Q: What does GGA-PBEsol give for Sc2NO (space group R-3m)?
A: The electrical resistivity at 300 K is 10 micro-ohm cm.

Q: What does SevenNet-l3i5 (machine-learned potential) give for TaRuIrAl (space group Pmmm)?
A: The G_Hill is 67.25 GPa, the VRH Young's modulus is 185.4 GPa, the Poisson's ratio (Hill) is 0.378, the polycrystalline longitudinal elastic wave velocity vl is 4.973 km/s, the aggregate shear-wave velocity VS is 2.200 km/s and the elastic-constant Debye temperature TD is 299.9 K.